First-principles data

## cubic barium tin oxide (Pm$\bar{3}$m, No. 221), substitutional Cs on the Ba site, 1 of 8 replaced
mTASK results
calculated largest E$_{g}$ near the Fermi energy: 2.263 eV
calculated energy gap between occupied and unoccupied states: 0.000 eV
experiment: undoped BaSnO3 (perovskite, Pm-3m): band gap 3.0 eV (approximate)

## SnSSe (P3m1, No. 156), substitutional P on the Se site (site 4 of 4), dopant: P, 25%
r2SCAN+D3(BJ) results
remark: doubtful: the cells may differ in a second way, such as a distortion that only some of them made, so their differences needn't come from the stated change
average distance from the impurity site to the 3 nearest atoms: 2.551 angstrom
change in average atomic volume: 0.091 %